Simulation summary

[mBJ] SnZnO2 (P4mm), at 1 GPa (remark: doubtful): hole mass (harmonic mean over directions) = 0.903 m_e